First-principles data

r2SCAN+rVV10 predicts that boron substituting for aluminum at the 180-degree domain wall on (10-10) in wurtzite AlN (zigzag IDB*, +2% biaxial strain perpendicular to c, q = 0, 93 Å² of wall per defect) has a minimum B bond length at the lowest-energy domain-wall site of 1.63 Å, a q<sub>Bader</sub>(B) at the most stable domain-wall site of 2.16 e, a shortest boron bond in the energetically preferred domain of 1.63 Å and a B Bader charge in the more stable domain of 2.15 e.